Simulation summary

amorphous SiO2 surface model with OH at 4.1 nm⁻² and a bound Mo(CO)5 species produced from Mo(CO)6 with loss of CO, reaction Mo(CO)5* + H2 → Mo(CO)5(H2) (which leaves the surface), 1.45 nm² cell
functional: HSE06-D3(BJ)//r²SCAN+rVV10
remark: not checked against measurements; one patch of a glass that a learned potential made; the slab has a lower form
activation barrier (from the adsorbed state): 0.39 eV
transition-state energy (relative to the separated reactants): 0.29 eV
reaction energy (from the separated reactants to the adsorbed products): -0.09 eV
reaction energy (from the separated reactants to the separated products): 0.88 eV
desorption energy of the gaseous product: 0.97 eV

Si(100)-(2×1), with one F on each dimer atom, etch step F2(g) → F (on a further Si) + F (on the site's own Si and its neighbour Si), with the surface's Si-Si parted (the first reaction of F2 near the Si-O back bond of (*O)(*Si)(*SiF)SiF; O inserted in one of its back bonds), 1.18 nm² cell
functional: rev-vdW-DF2//r²SCAN+rVV10
remark: r2SCAN+rVV10 missed its lab check on barriers; another bond may react more easily
activation barrier (from the adsorbed state): 0.00 eV
transition-state energy (relative to the separated reactants): -0.11 eV
reverse barrier: 6.39 eV
overall barrier (largest rise from any state to a later one): 0.00 eV

clean Ge(001)-2×1 with −3.0% in-plane biaxial strain, reaction SiH4(g) → SiH3* + H* (dissociative adsorption) at the two atoms of one dimer (bare Ge and bare Ge), cell cross-section 2.41 nm² parallel to the surface
functional: RPBE//r²SCAN+rVV10
remark: r2SCAN+rVV10 missed its lab check on barriers
activation barrier (from the adsorbed state): 0.75 eV
transition-state energy (relative to the separated reactants): 0.85 eV
reverse barrier: 1.62 eV
overall barrier (largest rise from any state to a later one): 0.85 eV

chlorine-passivated (2×1) reconstruction of the silicon (001) surface, outside the reaction site, reaction C2H4(g) → C2H4* (addition to dangling bonds; one C atom bonds to each site) at the two atoms of one dimer (bare Ge and bare Ge), cell cross-section 2.36 nm² parallel to the surface
functional: ωB97M-V//r²SCAN+rVV10
remark: r2SCAN+rVV10 missed its lab check on barriers
activation barrier (from the adsorbed state): 0.52 eV
transition-state energy (relative to the separated reactants): -0.53 eV
reverse barrier: 1.23 eV

TiN (100), bare, reaction Ru(dmbd)(CO)3 → Ru(dmbd)(CO)2* + CO* (Ru(dmbd)(CO)3 = tricarbonyl(2,3-dimethylbutadiene)ruthenium) at a full inhibitor layer of acetylacetone (enol) (bound by Hacac → C5H7O2* + ½ H2; 3.4 per nm²), cell footprint 1.78 nm²
functional: r²SCAN+rVV10
remark: not checked against measurements; from a constrained structure, not a true saddle; its electronic state is in doubt
activation barrier (from the adsorbed state): 3.70 eV

NH<sub>2</sub>- and H-covered AlN(10-10), each outermost Al bearing one NH<sub>2</sub> and each outermost N one H, reaction N-AlCl2* + H → N-AlCl* + HCl (ligand's removal by a hydrogen atom; following N-H* + AlCl3 → N-AlCl2* + HCl; the grafted Al is bonded to one N and two NH2 of the surface), cell cross-section 0.93 nm² parallel to the surface
functional: rev-vdW-DF2//r²SCAN+rVV10
remark: not checked against measurements
activation barrier (from the adsorbed state): 0.61 eV
transition-state energy (relative to the separated reactants): 0.48 eV
reverse barrier (from the adsorbed products): 0.06 eV
overall barrier (largest rise from any state to a later one, desorption included): 0.73 eV

clean copper (111) surface, reaction aniline → NHPh* + H* (dissociative adsorption), cell cross-section 0.88 nm² parallel to the surface
functional: r²SCAN+rVV10
remark: this method missed its lab check on barriers
activation barrier (from the adsorbed state): 1.25 eV
transition-state energy (relative to the separated reactants): 0.07 eV
reverse barrier: 0.69 eV
overall barrier (largest rise from any state to a later one): 1.25 eV